formula; space group; functional; r2SCAN gap without the coupling [eV]
Sr2MgBiSb; Cmc2_1; r2SCAN; 1.16
BaMg2(PO4)2; R-3; r2SCAN; 6.41
LiGaMo2O8; P-1; r2SCAN; 3.95
K2AgZnBr5; Cmc2_1; r2SCAN; 2.56